DFT results

* thermal ALD of Mo on Mo(321) from Mo((CH3)3CN)2(N(CH3)2)2, then H2O, doses: 10 Pa for 2 s then 100 Pa for 10 s, with 5 s purges: a mean-field microkinetic model on optB88-vdW//rev-vdW-DF2 (worse than guessing on published processes) (remark: this model missed its lab check; every site acts as a step edge in the model; the model has no sink for the precursor's carbon, so any that stays limits growth; saturation is unsure, as dense layers rebuild the surface; no growth of Mo, with solid MoO2 favoured; that may be false, as this functional puts deposition too far uphill) net Mo growth per cycle at 100 °C 0.00 atoms/nm², net Mo growth per cycle at 300 °C 0.073 atoms/nm²